| compound | symmetry | system | functional | remark | result | measured |
|---|---|---|---|---|---|---|
| Ni2Cu3(001) surface | C2/m, #12 | 12.1 Å thick | r2SCAN | doubtful: it includes the strain energy of another functional's geometry | surface energy 2.5 J/m² | - |
| ordered In0.6Ga0.4P | I-4m2, #119 | - | PET-OMAD-S (machine-learned potential) | - | energy of formation -0.3 eV per atom | - |
| MgAu2TiGe2(11-20) surface | R3m, #160 | 6.4 Å thick | PBEsol | - | surface energy 1.3 J/m² | - |
| YMnAs2 | P4/nmm | (100) surface, 5.8 Å film | r2SCAN | - | calculated band gap 0.0 eV | - |
| B1 ZnO(001) surface | - | 19.2 Å thick | PBEsol | - | ionization potential 5.2 eV | ZnO (P63mc): ionisation energy 7.82 eV (photoemission threshold) |
| Ge3Si3N8 | Cc | neutral Si-on-Ge antisite (site 1 of 3), 28-atom cell, from the pure elements | PET-MAD-S 1.6 (machine-learned potential) | - | defect formation energy -2.4 eV | - |
| alpha-LiAlO2 | R-3m | (11-20) surface, 14.0 Å film | rigid-ion Morse (force field) | - | surface energy 2.6 J/m² | - |
| NiAl5(001) surface | P2/m, #10 | 6.6 Å thick | r2SCAN | - | surface energy 1.0 J/m² | - |
| GaAlO3 | R-3 | - | r2SCAN | - | energy of formation -2.7 eV per atom | - |
| rhombohedral KNbO3 | R3m, #160 | substitutional Ta on the Nb site, substitution level 1/7 | r2SCAN | - | lattice constant a 5.676 Å; lattice constant c 6.975 Å; mean distance from the doped site to its 3 nearest neighbours 1.917 Å; change in volume per atom -0.295 % | - |
| CoAg3Al6 | P3m1 | Ge substituting for Al (next to 1 Co), 1 in 18 | optB88-vdW | doubtful: it includes the strain energy of another functional's geometry | substitution energy 1.0 eV | - |
| CaCdZn(010) surface | Ima2, #46 | 8.0 Å thick | PBE | - | density of states within about 0.2 eV of the Fermi level 0.725 states/eV per atom | - |